Computed values

[optB88-vdW] HfMg₃N₆Ti₂ (#12), (010) surface plane, 13.8 Å thick film: calculated lowest direct band-gap energy E_dir = 0.731 eV
[HISS] AgInP₂Se₆ (#163): calculated lowest direct band-gap energy E_dir = 2.072 eV, harmonic average of the effective mass of holes over crystal directions = 0.812 m_e
[optB88-vdW] AlInScY (#99), mercury replacing indium (HgIn), 1 out of 8: electronic DOS in a window of about ±0.4 eV centered on the Fermi energy = 0.654 states/eV per atom
[PET-MAD-S 1.6 (machine-learned potential)] PbTe2 (I4/mcm), (100) surface, 6.9 Å film: surface energy γ = 0.28 J m-2